Computed values

O DB with two Hf back bonds near the amorphous HfO$_{2}$/monolayer WSe$_{2}$ interface, a-HfO$_{2}$ side of interface 2, d = 1.2 Å
functional: HSE06+D3(BJ)
remark: one site in one model; shallow levels aren't counted
stable charge state across the band gap of monolayer WSe$_{2}$: -1 e

dysprosium-doped HfO$_{2}$ in the polar Pca2_1 phase, Dy on 6.25% of cation sites with compensating V_O on 1.56% of O sites, fully relaxed at zero stress, one Hf$_{30}$Dy$_{2}$O$_{63}$ special quasirandom structure, uniform switching path that exchanges the polar and spacer layers
functional: PBEsol
remark: not checked against measurements; another path to the same state is lower
switching barrier E$_{b}$: 92.1 meV per formula unit